With rev-vdW-DF2, we obtain for S adatom on clean Cu(111) (coverage of 1.14 nm⁻²) a shortest S_ads–Cu_surf bond distance of 2.22 angstrom.